According to r2SCAN+rVV10, a C atom (in C5H2F6O2; bonded to O and 2 C) of reacted hexafluoroacetylacetone (enol) (inserted into a surface Si-Si bond) on Si(100)-(2×1), with one F on each dimer atom (coverage 0.85 per nm²) (remark: other products may be lower) has a bond length C-O of 1.33 Å, a shortest bond length C-C of 1.34 Å, a longest bond length C-C of 1.52 Å and a height above the adsorbate-free surface's top heavy atom of 1.8 Å.
At the RPBE at r2SCAN's lattice level, the C$_\text{O}$–Y$_\text{Hf}$ center in ordered Hf$_{0.5}$Zr$_{0.5}$O$_2$ in Pc (C1-symmetry defect of charge -1 at a 4-fold coordinated oxygen site, polar orthorhombic structure with alternating (001) layers of hafnium and zirconium) shows a bond length C-O (at the defect) of 1.579 Å.